SrPtAuAl5 (space group Imm2, orthorhombic), (100) surface, 10.3 Å thick film | DFT (PBEsol) | DOS within ~0.2 eV of E_F 0.427 states/eV per atom
Rh3Pt13 (space group Amm2, orthorhombic) | LAK | DOS within ~0.4 eV of E_F 1.529 states/eV per atom
Ba2AuN (space group R-3m) | r2SCAN meta-GGA | V/N 28.2 Å³/atom
TaRhGe (space group Pnma), (010) surface, 7.7 Å film | rev-vdW-DF2 | DOS within ~0.2 eV of E_F 0.792 states/eV per atom
YAP (YAlO3) | HLE16 | directional harmonic mean hole mass ⟨1/m_h*⟩⁻¹ 1.350 m₀
CdI2-type SiS2, free-standing 2D crystal, number of layers: 2 | rMS-RPBEl | directional harmonic mean hole mass ⟨1/m_h*⟩⁻¹ 0.342 m₀
WPd3Cu2 (space group P4/mmm, tetragonal), vanadium replacing tungsten, sublattice concentration 1/4 | DFT (PBEsol) | substitution energy -0.38 eV
Nb2FePd (space group P4/mmm, tetragonal) | MACE-MPA-0 (machine-learned potential) | Hill shear modulus 44.51 GPa | E_VRH 123.2 GPa | C11 223.5 GPa | C12 151.6 GPa | C13 139.9 GPa | C33 277.6 GPa
Hf2NiSi3 (space group Fmmm, orthorhombic), tin replacing silicon (site 1 of 2), sublattice concentration 1/18 | DFT (PBEsol) | substitution energy 2.16 eV
RbHgF2Br (space group P2_1/m, monoclinic), (110) surface, 3.9 Å thick film | r2SCAN meta-GGA | mean distance to the closest neighbouring atom 2.312 angstrom | separation of the film's two opposite outermost atomic planes 2.149 angstrom | closest atom–atom distance 2.102 angstrom
BaCoSeSO8 (space group Cm, monoclinic) | DFT (PBEsol) (remark: doubtful: the run may have ended in a false, metastable or unconverged electronic or spin state) | enthalpy of mixing ΔH_mix from the C2/m end members BaCoS2O8 and BaCoSe2O8 3.411 meV atom⁻¹
ZrPtAl (space group P-62m) | PBEsol+SOC | V/N 17.4 Å³/atom
BiLaO3 (space group R3c, rhombohedral) | HSE06+BSE (remark: doubtful) | binding energy of the first direct exciton 0.413 eV | lowest dipole-allowed exciton energy 4.188 eV | refractive index at λ = 589 nm from the Bethe–Salpeter equation 2.392
Zn2TiSnO6 (space group R3, rhombohedral) | rigid-ion Morse (force field) | Hill shear modulus 100.9 GPa | E_VRH 257.8 GPa | enthalpy of mixing ΔH_mix from the R3c end members ZnTiO3 and ZnSnO3 0.620 meV atom⁻¹ | polycrystalline Poisson's ratio ν (Hill average) 0.277 | longitudinal wave speed c_L in a polycrystal 7.276 km s⁻¹ | transverse sound velocity v_t of the polycrystalline aggregate 4.040 km s⁻¹
PtAl3 (space group Pnma, orthorhombic), (100) surface, 10.2 Å thick film | HSE12s (remark: doubtful: it includes the strain energy of another functional's geometry) | E_surf 1.64 J/m^2
YTaN2O (space group Pmc2_1, orthorhombic) | DFT (PBEsol) | ΔH_f -2.07 eV per atom
chalcopyrite ZnSiP2 (space group I-42d), Ru substituting for Zn, 6.25% Ru | HSE06 hybrid DFT | calculated highest occupied to lowest unoccupied eigenvalue gap 0.990 eV | total spin magnetic moment of the cell 2 μ_B | maximum atom-resolved spin moment 0.992 μ_B
NiAgZn4, (100) surface slab, approximately 13 Å in thickness, {001}-oriented with respect to the parent tetragonal axes | DFT-LDA | DOS within ~0.2 eV of E_F 0.310 states/eV per atom
BaVS3 (space group Cmc2_1, orthorhombic), (110) surface, 17.2 Å thick film | DFT (PBEsol) | E_surf 0.34 J/m^2
Ba8Bi5Te (space group I-4, tetragonal), phosphorus replacing bismuth (site 2 of 2), sublattice concentration 1/10 | PET-OMat-S (machine-learned potential) | substitution energy 0.05 eV
PdAu6In2 (space group C2/m, monoclinic), (001) surface, 8.0 Å thick film | r2SCAN meta-GGA | mean distance to the closest neighbouring atom 2.740 angstrom | separation of the film's two opposite outermost atomic planes 6.454 angstrom | closest atom–atom distance 2.719 angstrom
MoReS3Se (space group Cm, monoclinic) | optPBE-vdW | DOS within ~0.2 eV of E_F 0.498 states/eV per atom
Ag2Cu7 (space group R-3, rhombohedral) | r2SCAN meta-GGA | lattice parameter a 4.576 angstrom | c 19.13 angstrom
TlBi2Cl7 (space group P-1, triclinic), neutral chlorine vacancy (site 2 of 7), pure-element reservoirs, 40-atom supercell | r2SCAN meta-GGA (remark: doubtful: it includes the strain energy of another functional's geometry) | formation energy E_f 2.72 eV
BaAgF5 (space group P-1, triclinic), (100) surface, 8.3 Å thick film | r2SCAN+D3(BJ)-ATM | VBM depth below vacuum 7.00 eV
Hf4TiN5 (space group I4/m, tetragonal), (110) surface, 5.0 Å thick film | HSE06 hybrid DFT | calculated band-gap energy 0.00 eV
wolframite-type ScTaO4 (space group P2/c), Ni substituting for Ta, 1 in 4 | DFT (PBEsol) | substitution energy 10.31 eV
PbSn2Se2Te (space group P3m1, trigonal) | PET-OMat-S (machine-learned potential) | ΔH_f -0.43 eV per atom
AgCrO3F (space group C2/m, monoclinic), free-standing 2D crystal, number of layers: 2 | HSEsol | E_vac − E_CBM 5.55 eV
PtNiCu6 (space group C2/m, monoclinic), neutral antisite platinum on the copper sublattice (next to 8 Cu, 1 Ni and 3 Pt), pure-element reservoirs, 32-atom supercell | r2SCAN meta-GGA | formation energy E_f 0.04 eV
NbMoO4 (space group I-4m2, tetragonal), neutral oxygen vacancy (next to 2 Mo and 1 Nb), pure-element reservoirs, 30-atom supercell | SOGGA11 (remark: doubtful: it includes the strain energy of another functional's geometry) | formation energy E_f 4.51 eV
Hf3SSeTe4 (space group P3m1, trigonal), neutral tellurium vacancy (site 3 of 4), pure-element reservoirs, 36-atom supercell | r2SCAN+D3(BJ) | formation energy E_f 3.56 eV